DFT results

According to r2SCAN ΔSCF on HSE06 geometries, a Ge atom (bonded to 3 Si at 2.37 to 2.41 Å and 1 Ge at 2.44 Å; 3.8 Å from the defect's centre; 4.9 Å into the Si0.5Ge0.5 from the interface) at a Ge vacancy (charge -1; spin moment 1 μB; 2.1 Å into the Si0.5Ge0.5 from the interface) in a stack of pseudomorphic Si0.5Ge0.5 layer on the Si(001) substrate (remark: atoms' shifts narrowly missed their lab check; one small model of the interface; the mean of any spin-split line) has a core-level Ge 2p binding-energy shift (relative to the mean line inside the Si0.5Ge0.5 without the defect) of -0.33 eV.